First-principles data

the gas-phase reaction AsMe2(NEtMe) → AsMe2 + NEtMe
functional: a collision-limit estimate on ωB97M(2)//PBE0-D3(BJ)
remark: not checked against measurements
log10 of an upper bound on the high-pressure rate constant in s⁻¹ at 200 °C: -7.2
log10 of an upper bound on the high-pressure rate constant in s⁻¹ at 300 °C: -2.5
log10 of an upper bound on the high-pressure rate constant in s⁻¹ at 400 °C: 0.8

near-interface trivalent silicon (two Si back bonds, one O back bond), HfO$_2$/SiO$_2$ bilayer on Si(001), 0.6 Å into the Si from interface 1, the upper (001) face of Si against SiO2, total charge 0, reaction: Si-H → bare Si + H in a nearby bond
functional: HSE06
remark: one path at one site in one model; this method missed its lab check
forward activation energy: 3.09 eV

a-HfO$_2$ with an OH site density of 6.7 sites/nm², reaction O-[C3H9Si]* + HfCl4 → O-HfCl3* + [C3H9Si]Cl at a full inhibitor layer of (dimethylamino)trimethylsilane (bound by SiMe3(NMe2) + H* → SiC3H9* + C2H7N; 2.5 per nm²), 1.19 nm² periodic slab model
functional: optB88-vdW//r2SCAN+rVV10
remark: not checked against measurements; one patch of a glass that a learned potential made
ΔE$_{TS}$ (vs. separated reactants): -0.08 eV
activation barrier from the adsorbed state: 1.06 eV
reaction energy from the separated reactants to the adsorbed products: -1.27 eV
reaction energy including product desorption, relative to the separated reactants: -0.85 eV

4H-SiC, point defect Na$_{\mathrm{Si}}$, 4H phase, silicon k position, q = -3, 1×10²⁶ defects/m³, no scattering by free electrons or holes
functional: r2SCAN + T-matrix and Boltzmann transport
remark: this method missed its lab check on dopants that give free carriers; the defect's scattering is probably a little low
mean defect-induced phonon scattering rate at 2 THz: 0.25 ns⁻¹
mean defect-induced phonon scattering rate at 3 THz: 1.3 ns⁻¹
mean defect-induced phonon scattering rate at 4 THz: 5.3 ns⁻¹
mean defect-induced phonon scattering rate at 6 THz: 230 ns⁻¹
mean defect-induced phonon scattering rate at 8 THz: 110 ns⁻¹
mean defect-induced phonon scattering rate at 12 THz: 100 ns⁻¹